Computed values

When Mg2CdZnO4 (space group P3m1) (at 3 GPa) is calculated with HSE06+D4, the theoretical electronic band gap is 2.53 eV.

When trigonal Ga$_{2}$AlAs$_{3}$ (space group P3m1) (ε_[11$\bar{2}$0] = +1%, uniaxial) is calculated with DFT-HSE06, the theoretical electronic band gap is 1.53 eV.